{"formula": "tetragonal Ti4IrAu(110) slab", "sg": "No. 123", "case": "slab thickness = 6.4 Å", "xc": "r2SCAN+SOC", "vacuum work function [eV]": 4.03}
{"formula": "YRe4Si2", "sg": "P42/mnm", "case": "(001) surface, 4.1 Å film", "xc": "HSE06", "remark": "doubtful: it includes the strain energy of another functional's geometry", "surface energy σ [J m⁻²]": 3.08}
{"formula": "Ru2Si", "case": "(010) film, about 8 Å thick", "xc": "PBEsol", "vacuum work function [eV]": 4.87}
{"formula": "MgAg2SnSe4", "sg": "I-42m", "xc": "RS-DDH", "remark": "doubtful", "theoretical maximum gap around the Fermi energy [eV]": 1.003}
{"formula": "tetragonal Zr2PdNiCu2In2", "sg": "No. 115", "case": "Cd_Cu (site 2 of 2), 1 of 8 replaced", "xc": "r²SCAN", "energy of substitution [eV]": 0.37}
{"formula": "trigonal Cd6Se5Te(10-10) slab", "sg": "No. 157", "case": "slab thickness = 19.6 Å", "xc": "r²SCAN", "surface energy σ [J m⁻²]": 0.32}
{"formula": "Ti2VMo5", "sg": "I4/mmm", "case": "neutral V vacancy, 32-atom cell", "xc": "r²SCAN", "mean radial displacement of the defect's first coordination shell (positive outward) [angstrom]": -0.080, "maximum host-atom displacement [angstrom]": 0.080}
{"formula": "Pb5CdSe3Te3", "sg": "Pmm2", "case": "neutral Te-on-Pb antisite (site 1 of 5), 24-atom cell", "xc": "HSEsol", "remark": "doubtful: the moment doesn't fit the electron count, so bands are partly filled on this k-mesh", "theoretical E_LUMO − E_HOMO [eV]": 0.000, "net μ_spin per cell [μ_B]": 0.523, "largest on-site spin moment [μ_B]": 0.208}
{"formula": "FePt2", "case": "(10-10) film, about 13 Å thick, with Mn for the outermost Fe", "xc": "HISS", "theoretical band-gap energy [eV]": 0.00}
{"formula": "orthorhombic Ta7NbPb", "sg": "No. 44", "xc": "OFR2", "remark": "doubtful: it includes the strain energy of another functional's geometry", "mixing enthalpy with respect to I4/mmm Nb8Pb and I4/mmm Ta8Pb [meV per atom]": -1.982}
{"formula": "triclinic Pt4Cu3Al3", "sg": "No. 1", "case": "V_Cu (q = 0) (next to 2 Al, 4 Cu and 5 Pt), simulation box of 30 atoms", "xc": "LDA", "electronic DOS in a window of about ±0.4 eV centered on the Fermi energy [states/eV per atom]": 0.397}
{"formula": "tetragonal Cs2Rb2OAt2(100) slab", "sg": "No. 139", "case": "slab thickness = 8.5 Å", "xc": "r2SCAN+D4", "theoretical band-gap energy [eV]": 0.98}
{"formula": "MoN", "sg": "P63/mmc", "case": "Lu substituting for Mo (site 1 of 2), 25% Lu", "xc": "optB88-vdW", "remark": "doubtful: the average over energy may be far from the value at the Fermi level itself, and can even change the other way", "electronic DOS in a window of about ±0.4 eV centered on the Fermi energy [states/eV per atom]": 0.351}
{"formula": "monoclinic Mn2GeBr6", "sg": "No. 12", "case": "isolated sheet, number of layers: 1", "xc": "rMS-RPBEl", "largest on-site spin moment [μ_B]": 4.521}
{"formula": "tetragonal W2Mo(110) slab", "sg": "No. 139", "case": "slab thickness = 11.1 Å", "xc": "HSE06", "vacuum work function [eV]": 4.82}
{"formula": "tetragonal Fe2AlGe", "sg": "No. 123", "case": "Ru_Fe, 1 of 16 replaced", "xc": "PBEsol", "electronic DOS in a window of about ±0.4 eV centered on the Fermi energy [states/eV per atom]": 0.855, "largest on-site spin moment [μ_B]": 0.000}
{"formula": "RuNbO4", "sg": "I41md", "xc": "r²SCAN", "magnetic moment per atom [μ_B/atom]": 0.17}
{"formula": "tetragonal ordered Ta0.5Nb0.5SiP", "sg": "No. 99", "case": "As_P (next to 4 Nb, 4 P and 1 Ta), 1 of 16 replaced", "xc": "HSEsol", "electronic DOS in a window of about ±0.4 eV centered on the Fermi energy [states/eV per atom]": 0.181}
{"formula": "Pd5HgP", "sg": "P4/mmm", "case": "neutral Hg vacancy, 28-atom cell, from the pure elements", "xc": "PBEsol", "formation enthalpy [eV]": 2.50}
{"formula": "HfTa2Ge2", "sg": "P4/mbm", "case": "(100) surface, 10.4 Å film", "xc": "r2SCAN+SOC", "remark": "doubtful: it includes the strain energy of another functional's geometry", "surface energy σ [J m⁻²]": 2.38}
{"formula": "K2SBr6", "sg": "Fm-3m", "xc": "r²SCAN", "electron effective mass m* [m₀]": 0.34}
{"formula": "monoclinic strontium triarsenide (SrAs3)", "sg": "No. 12", "case": "Ge_As (6-fold site), 2.08% Ge substitution", "xc": "optB88-vdW", "electronic DOS in a window of about ±0.4 eV centered on the Fermi energy [states/eV per atom]": 0.120}
{"formula": "monoclinic ordered W0.5Mo0.5S0.5TeSe0.5", "sg": "No. 6", "xc": "HSE06+D3", "mean bond length at the Te site for 3-fold coordination [angstrom]": 2.699}
{"formula": "ScZr4Cu", "sg": "P4/mmm", "case": "(110) surface, 4.5 Å film", "xc": "HSE06", "vacuum work function [eV]": 3.67}